Calculated properties

Task: estimate the r2SCAN result for Na2Mg2P3O9N (P213, cubic).
Answer: ΔE_hull 0.0 meV per atom, cohesive energy (E_coh) 5.22 eV per atom and crystal density 2.91 g/cm3

Task: estimate the r2SCAN result for FeAsP (P21/c, monoclinic).
Answer: ΔE_hull 33 meV per atom, cohesive energy (E_coh) 3.91 eV per atom and crystal density 6.51 g/cm3

Q: What does r²SCAN+rVV10 give for Rb2NiAs2 (Cmcm, orthorhombic)?
A: The ΔE_hull is 0.0 meV per atom, the cohesive energy (E_coh) is 3.06 eV per atom and the crystal density is 4.48 g/cm3.

Q: What does r²SCAN+rVV10 give for Fr4I3Cl (Cmmm)?
A: The ΔE_hull is 70 meV per atom, the crystal density is 4.87 g/cm3 and the DFT+SOC formation energy is -1.797 eV per atom.